DFT results

Ti5Be2B8 in P2/m; r²SCAN; formation energy per atom: -0.92 eV atom⁻¹
ordered Ga0.5Al0.5P in P63mc; r²SCAN; formation energy per atom: -0.63 eV atom⁻¹
Cs2 In2 O3 in P21/c; r²SCAN; formation energy per atom: -1.42 eV atom⁻¹
Be9 Sn4 Te13 in P3m1; r2SCAN+rVV10; formation energy per atom: -0.33 eV atom⁻¹
MgTcRuB2 in Pmc21; GGA-PBEsol; formation energy per atom: -0.27 eV atom⁻¹
marcasite-type OsTe2; r2SCAN+rVV10; formation energy per atom: -0.15 eV atom⁻¹
P3 Rb5 Sn1 in Pnma; r²SCAN; formation energy per atom: -0.45 eV atom⁻¹
Na2 O7 Pd1 V2 in C2/c; r2SCAN+rVV10; formation energy per atom: -2.19 eV atom⁻¹
Cs3 Ni1 O3 in P-1; r2SCAN+U; formation energy per atom: -1.27 eV atom⁻¹
Al3 Ga1 Zn3 in R-3; r²SCAN; formation energy per atom: 0.05 eV atom⁻¹
As4 Fe1 Os1 in P2/m; r²SCAN; formation energy per atom: -0.20 eV atom⁻¹
Ge4 Hf3 Ni2 Pd2 Ti1 in Cmm2; r²SCAN; formation energy per atom: -0.75 eV atom⁻¹
CdInPS in Pmn21; r²SCAN; formation energy per atom: -0.58 eV atom⁻¹
Mo4 N3 Ti1 in Cccm; LDA; formation energy per atom: -0.91 eV atom⁻¹
TiW2O6F3 in P3m1; GGA-PBEsol; formation energy per atom: -2.63 eV atom⁻¹
Na1 Sb1 Te2 in Fd-3m; r2SCAN+rVV10; formation energy per atom: -0.53 eV atom⁻¹
Ni1 O6 V2 in P21/c; r²SCAN; formation energy per atom: -2.22 eV atom⁻¹
Ge1 Si5 Ta1 W2 in C2; r²SCAN; formation energy per atom: -0.23 eV atom⁻¹
Ca1 Ga2 N2 in R-3m; r²SCAN; formation energy per atom: -0.76 eV atom⁻¹
As2 Sn2 Sr1 in R-3m; r²SCAN; formation energy per atom: -0.64 eV atom⁻¹
SbNOF6 in P-1; r2SCAN+rVV10; formation energy per atom: -1.92 eV atom⁻¹
MgSnAsP in I212121; HSEsol; formation energy per atom: -0.37 eV atom⁻¹
Cd1 In2 P4 Pb1 in I-42m, NM calculation; r2SCAN+rVV10; formation energy per atom: -0.15 eV atom⁻¹
Ge1 Te1 Ti1 in P4/nmm; r2SCAN+rVV10; formation energy per atom: -0.63 eV atom⁻¹
Bi1 Ge2 Te6 Tl1 in R3; r2SCAN+rVV10; formation energy per atom: -0.14 eV atom⁻¹
Ba2 Cu1 O3 in C2/m; r2SCAN+U; formation energy per atom: -2.23 eV atom⁻¹
Cs1 H3 Mg1 in Pnma; r²SCAN; formation energy per atom: -0.27 eV atom⁻¹
Be1 K2 Si4 in Pmmn; r²SCAN; formation energy per atom: 0.04 eV atom⁻¹
Cd1 Cu2 S2 Si1 Te2 in C2; r²SCAN; formation energy per atom: -0.40 eV atom⁻¹
Fr2 Rb2 Se1 in R-3m; r²SCAN; formation energy per atom: -0.72 eV atom⁻¹
Be1 Te1 Zr1 in P-3m1; r²SCAN; formation energy per atom: -0.52 eV atom⁻¹
Hf1 O3 Zr2 in P-31m; r²SCAN; formation energy per atom: -2.74 eV atom⁻¹